DFT results

Task: estimate the DD-PBE0 on HSE06 geometries result for nitrogen on a lattice site (NSi) in c-silicon (charge 0, spin 1/2, about C3v symmetry, nucleus: Si with 4 Si at 2.32 to 2.35 Å, 2.32 Å from the atom with the most spin, mean of 3 alike).
Answer: Voronoi spin population of the atom 0.028 electrons

Q: What does r2SCAN on HSE06 geometries give for the phosphorus–carbon complex (P(Si)–C(i)) in 4H-silicon carbide in P63mc (4H polytype, charge 0, spin 1/2, on the hexagonal site of Si, about Cs symmetry, nucleus: P with 4 C at 1.67 to 1.82 Å, part of the defect, 1.67 Å from the atom with the most spin)?
A: The Voronoi spin population of the atom is 0.035 electrons.

Q: What does PBEsol on HSE06 geometries give for the nitrogen–fluorine complex (N(O)–F(i)) in α-quartz silica in P3221 (charge +1, spin 1/2, about C1 symmetry, nucleus: Si with 3 O at 1.58 Å and 1 N at 1.84 Å, 1.84 Å from the atom with the most spin)?
A: The Voronoi spin population of the atom is -0.004 electrons.

Task: estimate the DFT-HSE06 result for tungsten substituting for hafnium (WHf) in monoclinic hafnium oxide in P21/c (charge 0, spin 1, about C1 symmetry, nucleus: Hf with 7 O at 2.05 to 2.24 Å, 3.42 Å from the atom with the most spin).
Answer: Voronoi spin population of the atom 0.004 electrons and d-orbital spin population in the atom's PAW sphere 0.003 electrons

Q: What does PBEsol on HSE06 geometries give for platinum substituting for silicon (PtSi) in β-silicon nitride in P63/m (charge -3, spin 1/2, about C1 symmetry, nucleus: Pt with 4 N at 2.00 to 2.28 Å and 1 Si at 2.30 Å, part of the defect and with the most spin)?
A: The Voronoi spin population of the atom is 0.532 electrons.